DFT results

## SiO<sub>2</sub>/4H-SiC (polar faces, model 3), added C atom (bonded to 1 O at 1.28 Å, 1 C at 1.40 Å and 1 Si at 2.12 Å; 0.4 Å into the amorphous SiO2 from the interface at the C face (000-1) of 4H-SiC) at interstitial C (charge 0; 0.4 Å into the amorphous SiO2 from the interface at the C face (000-1) of 4H-SiC) in a stack
HSE06 hybrid DFT results
remark: one small model of the interface; a lower structure may be missing
intrinsic-atomic-orbital (IAO) charge of C (ground state): 0.10 e